{"formula": "LiSbF6", "sg": "R-3", "xc": "r2SCAN+rVV10", "bulk modulus B0 [GPa]": 27}
{"formula": "Y2Mg2Os", "sg": "I4/mmm", "xc": "r2SCAN+rVV10", "volume [A^3/atom]": 24}
{"formula": "CuGe64Cl", "sg": "R3m", "case": "NSP calculation", "xc": "DFT (r2SCAN)", "volume [A^3/atom]": 23}
{"formula": "HT-TiPtGe", "sg": "Pnma", "case": "(101) surface", "xc": "DFT (r2SCAN)", "workfunction [eV]": 4.2}
{"formula": "Sm2Pd5Cu5", "sg": "Cmmm", "xc": "DFT (r2SCAN)", "volume [A^3/atom]": 16}
{"formula": "La15LuCu16O48", "sg": "R3", "xc": "r2SCAN+U", "calculated density [g/cm^3]": 7.30, "decomposition energy (negative if stable) [meV atom⁻¹]": 28}
{"formula": "Tl3SbS3", "sg": "R3m", "xc": "DFT (r2SCAN)", "volume [A^3/atom]": 29}
{"formula": "Ba7In3O2", "sg": "Cmmm", "case": "(110) slab", "xc": "DFT (r2SCAN)", "specific surface energy [J/m2]": 0.5}